Calculated properties

Calculations on SrMnCl4 (P2/m) (spins parallel) with PBEsol+SOC yield a largest on-site spin moment of 4.450 Bohr magnetons and a maximum on-site orbital magnetic moment (absolute value) of 0.002 Bohr magnetons. With HISS, we obtain for Ag2CoGeSe4 (#31) (remark: not the ground state) a largest on-site spin moment of 2.656 Bohr magnetons. With r2SCAN meta-GGA, we obtain for C30H16N9 (#2) (at 2 GPa) a largest on-site spin moment of 0.074 Bohr magnetons. With HSE06 hybrid DFT, we obtain for Se2Te6Ti5 (#12) (remark: doubtful: the run may have ended in a false, metastable or unconverged electronic or spin state) a largest on-site spin moment of 0.509 Bohr magnetons.